First-principles data

Calculations on zinc-blende InP with DFT (PBE) yield a lattice parameter along the a axis of 5.961 angstrom, a crystallographic density Dx of 4.572 g/cm3, a mean nearest-neighbor separation of 2.581 angstrom, a shortest P–neighbor distance in the first coordination shell of 2.581 angstrom and a distance from phosphorus to the furthest atom in its first coordination sphere of 2.581 angstrom. As measured, it has a = 5.87 Å (cubic, single crystal) and a density of 4787 kg/m³ (cubic -43m).
With DFT (PBE), we obtain for α-InCuSe2 (uniaxial strain ∥ [110]: +1.5%) a lattice parameter along the a axis of 5.915 angstrom, a lattice constant c of 11.69 angstrom, a crystallographic density Dx of 5.462 g/cm3, a mean nearest-neighbor separation of 2.502 angstrom, a shortest Cu–neighbor distance in the first coordination shell of 2.452 angstrom and a distance from copper to the furthest atom in its first coordination sphere of 2.457 angstrom. Measurements on unstrained InCuSe2 (chalcopyrite, I-42d) find a = 5.78 Å (300 K) and a density of 5.77 g/cm³.
With DFT (PBE), we obtain for Ni6Y3Si2 in Im-3m a lattice parameter along the a axis of 8.792 angstrom, a crystallographic density Dx of 6.598 g/cm3, a mean nearest-neighbor separation of 2.524 angstrom, a shortest Si–neighbor distance in the first coordination shell of 2.409 angstrom and a distance from silicon to the furthest atom in its first coordination sphere of 2.409 angstrom.
Calculations on AlB2N3 in Fmm2 (pressurized to 1 GPa) with rev-vdW-DF2 yield a lattice parameter along the a axis of 2.677 angstrom, a b of 6.557 angstrom, a lattice constant c of 14.32 angstrom, a crystallographic density Dx of 2.395 g/cm3, a mean nearest-neighbor separation of 1.496 angstrom and a shortest B–neighbor distance in the first coordination shell of 1.429 angstrom.